Computed values

outward diffusion of C at the N-terminated ε-TaN(10-11) surface, 1.2 C atoms/nm², from its most stable site up to 2.15 Å deep to that on the surface | RPBE + harmonic transition-state theory on rescaled rev-vdW-DF2 geometries and vibrations (remark: not checked against measurements; a host atom moved far off its site; metastable, as a structure with a displaced host atom lies lower; rough, as the saddle is mainly a motion of other atoms) | log10 of the rate coefficient in 1/s at 200 °C 0.7 | log10 of the rate coefficient in 1/s at 300 °C 2.8 | log10 of the rate coefficient in 1/s at 400 °C 4.4
inward migration of oxygen at the stepped (10-15) surface of ruthenium, the most weakly bound atom of an adsorbed layer of 4.9 O atoms/nm² (5 per cell), with the others left on the surface, from its most stable site on the surface to that up to 2.15 Å deep | RPBE + harmonic transition-state theory on rescaled rev-vdW-DF2 geometries and vibrations (remark: not checked against measurements) | log10 of the rate coefficient in 1/s at 200 °C -10.1 | log10 of the rate coefficient in 1/s at 300 °C -6.1 | log10 of the rate coefficient in 1/s at 400 °C -3.2
inward migration of oxygen at the stepped (211) surface of iridium, the most weakly bound atom of an adsorbed layer of 15.1 O atoms/nm² (11 per cell), with the others left on the surface, from its most stable site up to 2.15 Å deep to that 2.15 to 4.3 Å deep | r²SCAN+rVV10 + harmonic transition-state theory on rescaled rev-vdW-DF2 geometries and vibrations (remark: not checked against measurements) | log10 of the rate coefficient in 1/s at 200 °C -30.0 | log10 of the rate coefficient in 1/s at 300 °C -22.4 | log10 of the rate coefficient in 1/s at 400 °C -17.1
normal-density amorphous SiO2 generated by bond switching, reaction Si-O + HBr → Si-Br + H-O of one molecule with one Si-O bond, at one 1.6 Å bond picked as typical, with the attacked Si bonded to 4 O, and the leaving O to 2 Si at an angle of 147° to the bond | transition-state theory on r²SCAN+rVV10 (remark: not checked against measurements; the glass is a bond-switching model; may be several orders of magnitude too high; the highest of 3 saddles; the attacked bond doesn't fully break; a higher saddle may lie on the way; no tunnelling or back reaction) | log10 rate coefficient (s⁻¹, molecule already at the bond, 25 °C) -21.7 | base-10 logarithm of the per-bond reaction rate in s⁻¹ under equilibrium with the gas phase (p = 1 bar, T = 25 °C) -30.1
inward diffusion of S at the Si/Ti-terminated Ti5Si3(0001) surface, 2.1 S atoms/nm², from its most stable site on the surface to that up to 2.15 Å deep | r²SCAN+rVV10 + harmonic transition-state theory on rescaled rev-vdW-DF2 geometries and vibrations (remark: not checked against measurements; the slab may have a lower magnetic state) | log10 of the rate coefficient in 1/s at 200 °C -21.7 | log10 of the rate coefficient in 1/s at 300 °C -15.7 | log10 of the rate coefficient in 1/s at 400 °C -11.5
Si28B24N54C8H10 model of amorphous SiBCN with 8 at.% hydrogen, reaction Si-C + CH3OH → Si-OCH3 + H-C of one molecule with one Si-C bond, at one 1.9 Å bond picked as typical, with the attacked Si bonded to 2 N and 2 C, and the leaving C to 2 B and 2 Si at angles of 95°, 115° and 130° to the bond | transition-state theory on r²SCAN+rVV10 (remark: not checked against measurements; the glass is a bond-switching model; other bonds change too; this glass's gap and easiest reactions may be those of defects; includes the molecule's move from another atom, where it may react more easily; the attacked bond doesn't fully break; no tunnelling or back reaction) | log10 rate coefficient (s⁻¹, molecule already at the bond, 400 °C) -7.1 | log10 rate coefficient (s⁻¹, molecule already at the bond, 900 °C) 0.8
amorphous TiO2 network, reaction Ti-O + H2S → Ti-SH + H-O of one molecule with one Ti-O bond, at one 2.08 Å bond picked for a low transition state and for a low product, with the attacked Ti bonded to 5 O, and the leaving O to 2 Ti at an angle of 143° to the bond | transition-state theory on r²SCAN+rVV10 (remark: not checked against measurements; a learned potential made the glass; other bonds change too; the search is unsure in glasses with a metal; includes the molecule's move from another atom, where it may react more easily; the attacked bond doesn't fully break; no tunnelling or back reaction) | log10 rate coefficient (s⁻¹, molecule already at the bond, 400 °C) 10.4 | log10 rate coefficient (s⁻¹, molecule already at the bond, 900 °C) 11.5
inward diffusion of H at the Si/Ti-terminated C54-TiSi2(131) surface, axes a < b < c, the most weakly bound atom of an adsorbed layer of 9.5 H atoms/nm² (7 per cell), with the others left on the surface, from its most stable site on the surface to that up to 2.15 Å deep, no tunneling | rev-vdW-DF2 + harmonic transition-state theory (remark: not checked against measurements) | log10 of the rate coefficient in 1/s at 200 °C 3.6 | log10 of the rate coefficient in 1/s at 300 °C 5.2 | log10 of the rate coefficient in 1/s at 400 °C 6.4
O diffusion into the Pd(111) surface, the most weakly bound atom of an adsorbed layer of 10.1 O atoms/nm² (6 per cell), with the others left on the surface, from its most stable site on the surface to that up to 2.15 Å deep | r²SCAN+rVV10 + harmonic transition-state theory on rescaled rev-vdW-DF2 geometries and vibrations (remark: not checked against measurements; the highest saddle may be that of a move along the surface; rough, as the saddle is mainly a motion of other atoms; the saddle leads to a state with another adatom moved) | log10 of the rate coefficient in 1/s at 200 °C 4.8 | log10 of the rate coefficient in 1/s at 300 °C 6.3 | log10 of the rate coefficient in 1/s at 400 °C 7.3
outward migration of atomic nitrogen at the silicon-terminated (111) surface of NiSi2, the most weakly bound atom of an adsorbed layer of 5.9 N atoms/nm² (3 per cell), with the others left on the surface, from its most stable site up to 2.58 Å deep to that on the surface | BEEF-vdW + harmonic transition-state theory on rescaled rev-vdW-DF2 geometries and vibrations (remark: not checked against measurements; the layer reconstructs the surface, and other reconstructions may be lower; a whole plane shifted sideways, so it may depend on the slab's size; the saddle leads to a state with a displaced host atom) | log10 of the rate coefficient in 1/s at 200 °C 0.4 | log10 of the rate coefficient in 1/s at 300 °C 2.6 | log10 of the rate coefficient in 1/s at 400 °C 4.2
N in-diffusion at Al/Ru-terminated RuAl(110), the most weakly bound atom of an adsorbed layer of 5.3 N atoms/nm² (4 per cell), with the others left on the surface, from its most stable site on the surface to that up to 2.15 Å deep | RPBE + harmonic transition-state theory on rescaled rev-vdW-DF2 geometries and vibrations (remark: not checked against measurements) | log10 of the rate coefficient in 1/s at 200 °C -2.0 | log10 of the rate coefficient in 1/s at 300 °C 0.6 | log10 of the rate coefficient in 1/s at 400 °C 2.5
F penetration into Al-terminated θ-CuAl2(001), 1.4 F atoms/nm², from its most stable site on the surface to that up to 2.15 Å deep | rev-vdW-DF2 + harmonic transition-state theory (remark: not checked against measurements; not fully relaxed) | log10 of the rate coefficient in 1/s at 200 °C -10.2 | log10 of the rate coefficient in 1/s at 300 °C -6.2 | log10 of the rate coefficient in 1/s at 400 °C -3.5
amorphous Hf2Si2O5N2 network, reaction Hf-O + NH3 → Hf-NH2 + H-O of one molecule with one Hf-O bond, at one 2.02 Å bond picked for a low transition state, with the attacked Hf bonded to 6 O, and the leaving O to 2 Hf at an angle of 104° to the bond | transition-state theory on r²SCAN+rVV10 (remark: not checked against measurements; a learned potential made the glass; other bonds change too; the search is unsure in glasses with a metal; includes the molecule's move from another atom, where it may react more easily; rough, as the saddle's unstable mode wasn't resolved; no tunnelling or back reaction) | log10 rate coefficient (s⁻¹, molecule already at the bond, 400 °C) 11.0 | log10 rate coefficient (s⁻¹, molecule already at the bond, 900 °C) 11.9
hydrogenated amorphous silicon carbon nitride (SiCN:H) with 21 at.% H (model composition Si46N32C26H28), reaction Si-H + HCl → Si-Cl + H2 of one molecule with one Si-H bond, at one 1.5 Å bond picked as typical, with the attacked Si bonded to H at 1.50, C at 1.82, C at 1.84 and C at 1.88 Å, and the leaving H to 1 Si | transition-state theory on r²SCAN+rVV10 (remark: not checked against measurements; the glass is a bond-switching model; other bonds change too; this glass's gap and easiest reactions may be those of defects; may be several orders of magnitude too high; no tunnelling or back reaction) | log10 rate coefficient (s⁻¹, molecule already at the bond, 25 °C) 4.6 | base-10 logarithm of the per-bond reaction rate in s⁻¹ under equilibrium with the gas phase (p = 1 bar, T = 25 °C) -15.9
outward migration of atomic carbon at the scandium-terminated (010) surface of ScSi, axes c < a < b, 1.7 C atoms/nm², from its most stable site 2.15 to 4.3 Å deep to that up to 2.15 Å deep | r²SCAN+rVV10 + harmonic transition-state theory on rescaled rev-vdW-DF2 geometries and vibrations (remark: not checked against measurements; run without spin, though it may be magnetic) | log10 of the rate coefficient in 1/s at 200 °C -4.5 | log10 of the rate coefficient in 1/s at 300 °C -1.5 | log10 of the rate coefficient in 1/s at 400 °C 0.7
hydrogenated amorphous SiC with 42 atomic percent hydrogen (simulated as Si40C44H60), reaction Si-Si + H2S → Si-SH + H-Si of one molecule with one Si-Si bond, at one 2.39 Å bond picked as typical, with the attacked Si bonded to 1 H, 2 C and 1 Si, and the leaving Si to 2 C and 2 Si at angles of 95°, 115° and 130° to the bond | transition-state theory on r²SCAN+rVV10 (remark: not checked against measurements; the glass is a bond-switching model; other bonds change too; may be several orders of magnitude too high; no tunnelling or back reaction) | log10 rate coefficient (s⁻¹, molecule already at the bond, 25 °C) -29.7 | base-10 logarithm of the per-bond reaction rate in s⁻¹ under equilibrium with the gas phase (p = 1 bar, T = 25 °C) -45.0
amorphous Si52N56H16 (a model of Si-rich SiN:H at 13 at.% H concentration), reaction Si-H + HCl → Si-Cl + H2 of one molecule with one Si-H bond, at one 1.48 Å bond picked as typical, with the attacked Si bonded to 1 H and 3 N, and the leaving H to 1 Si | transition-state theory on r²SCAN+rVV10 (remark: not checked against measurements; the glass is a bond-switching model; may be several orders of magnitude too high; no tunnelling or back reaction) | log10 rate coefficient (s⁻¹, molecule already at the bond, 25 °C) -15.9 | base-10 logarithm of the per-bond reaction rate in s⁻¹ under equilibrium with the gas phase (p = 1 bar, T = 25 °C) -16.3
F out-diffusion at the Si-terminated hexagonal MoSi2(10-11) surface, the most weakly bound atom of an adsorbed layer of 9.8 F atoms/nm² (7 per cell), with the others left on the surface, from its most stable site 2.15 to 4.3 Å deep to that up to 2.15 Å deep | RPBE + harmonic transition-state theory on rescaled rev-vdW-DF2 geometries and vibrations (remark: not checked against measurements; metastable, as a structure with a displaced host atom lies lower) | log10 of the rate coefficient in 1/s at 200 °C 7.2 | log10 of the rate coefficient in 1/s at 300 °C 8.2 | log10 of the rate coefficient in 1/s at 400 °C 8.9
N diffusion into the W(110) surface, the most weakly bound atom of an adsorbed layer of 10.5 N atoms/nm² (6 per cell), with the others left on the surface, from its most stable site on the surface to that up to 2.15 Å deep | RPBE + harmonic transition-state theory on rescaled rev-vdW-DF2 geometries and vibrations (remark: not checked against measurements; the saddle leads to a state with another adatom moved) | log10 of the rate coefficient in 1/s at 200 °C -7.6 | log10 of the rate coefficient in 1/s at 300 °C -4.0 | log10 of the rate coefficient in 1/s at 400 °C -1.5
amorphous Na2Si2O5 network, reaction Na-O + H2 → Na-H + H-O of one molecule with one Na-O bond, at one 2.34 Å bond picked for a low transition state and for a low product, with the attacked Na bonded to 4 O, and the leaving O to 1 Si and 3 Na at angles of 101°, 104° and 135° to the bond | transition-state theory on r²SCAN+rVV10 (remark: not checked against measurements; a learned potential made the glass; other bonds change too; the search is unsure in glasses with a metal; the attacked bond doesn't fully break; no tunnelling or back reaction) | log10 rate coefficient (s⁻¹, molecule already at the bond, 400 °C) 3.9 | base-10 logarithm of the per-bond reaction rate in s⁻¹ under equilibrium with the gas phase (p = 1 bar, T = 400 °C) -1.0 | log10 rate coefficient (s⁻¹, molecule already at the bond, 900 °C) 7.2 | base-10 logarithm of the per-bond reaction rate in s⁻¹ under equilibrium with the gas phase (p = 1 bar, T = 900 °C) 2.2
inward diffusion of Cl at the Ni/Si-terminated NiSi(111) surface, axes b < a < c, 1.3 Cl atoms/nm², from its most stable site on the surface to that 2.15 to 4.3 Å deep | r²SCAN+rVV10 + harmonic transition-state theory on rescaled rev-vdW-DF2 geometries and vibrations (remark: not checked against measurements; a whole plane shifted sideways, so it may depend on the slab's size; rough, as the saddle is mainly a motion of other atoms; the saddle leads to a state with a displaced host atom) | log10 of the rate coefficient in 1/s at 200 °C -67.1 | log10 of the rate coefficient in 1/s at 300 °C -53.3 | log10 of the rate coefficient in 1/s at 400 °C -43.6
amorphous LaAlO3 network, reaction La-O + CH3OH → La-OCH3 + H-O of one molecule with one La-O bond, at one 2.64 Å bond picked as typical, with the attacked La bonded to 7 O, and the leaving O to 2 Al and 1 La at angles of 92° and 113° to the bond | transition-state theory on r²SCAN+rVV10 (remark: not checked against measurements; a learned potential made the glass; other bonds change too; may be several orders of magnitude too high; the search is unsure in glasses with a metal; rough, as the saddle's unstable mode wasn't resolved; the attacked bond doesn't fully break; no tunnelling or back reaction) | log10 rate coefficient (s⁻¹, molecule already at the bond, 25 °C) 5.4 | base-10 logarithm of the per-bond reaction rate in s⁻¹ under equilibrium with the gas phase (p = 1 bar, T = 25 °C) -35.4
P diffusion into the Pt(111) surface, 2.1 P atoms/nm², from its most stable site on the surface to that up to 2.15 Å deep | rev-vdW-DF2 + harmonic transition-state theory (remark: not checked against measurements; the highest saddle may be that of a move along the surface) | log10 of the rate coefficient in 1/s at 200 °C -3.8 | log10 of the rate coefficient in 1/s at 300 °C -0.9 | log10 of the rate coefficient in 1/s at 400 °C 1.1
amorphous Zr2Al2O7, reaction Al-O + H2 → Al-H + H-O of one molecule with one Al-O bond, at one 1.81 Å bond picked for a low product, with the attacked Al bonded to 5 O, and the leaving O to 2 Al and 1 Zr at angles of 104° and 136° to the bond | transition-state theory on r²SCAN+rVV10 (remark: not checked against measurements; a learned potential made the glass; the search is unsure in glasses with a metal; the attacked bond doesn't fully break; no tunnelling or back reaction) | log10 rate coefficient (s⁻¹, molecule already at the bond, 400 °C) 7.2 | base-10 logarithm of the per-bond reaction rate in s⁻¹ under equilibrium with the gas phase (p = 1 bar, T = 400 °C) -7.6 | log10 rate coefficient (s⁻¹, molecule already at the bond, 900 °C) 9.6 | base-10 logarithm of the per-bond reaction rate in s⁻¹ under equilibrium with the gas phase (p = 1 bar, T = 900 °C) -1.7